Computed values

Task: estimate the r2SCAN meta-GGA result for Ti-site Be in amorphous TiN (averaged over the different sites) (remark: not checked against measurements; a learned potential made the glass; only 1 site gave a value; sites were chosen for an easy hop of the host's atom).
Answer: barrier to jump into a neighbouring Ti vacancy 0.33 eV and activation energy offset from titanium self-diffusion by vacancy hopping (migration energy difference minus vacancy binding energy) -0.75 eV

Q: What does PBEsol on r²SCAN geometries give for Ti-site Ge in amorphous TiB$_{2}$ (averaged over the different sites) (remark: not checked against measurements; a learned potential made the glass; some hops end in hardly any well; other atoms move most in some hops; sites were chosen for an easy hop of the host's atom)?
A: The barrier to jump into a neighbouring Ti vacancy is 0.65 eV.